{"compound": "amorphous InGaZnO4 generated with a cooling rate of 3 K/ps", "system": "Ga atom (with a share of the trapped electrons; neighbours O at 1.84, 1.93 and 2.00 Å; nearest metal Zn at 2.55 Å; 1.54 Å from the defect) at an O vacancy (charge 0; the missing O was bonded to 2 Ga and 2 Zn; nearest metals Ga at 1.5 Å, Zn at 1.8 Å, Zn at 1.9 Å, Ga at 2.4 Å and Zn at 3.5 Å)", "method": "r2SCAN ΔSCF", "remark": "not checked against measurements; a learned potential made the glass", "core-level Ga 2p binding-energy shift (relative to its element's mean in the defect-free film) [eV]": -0.31}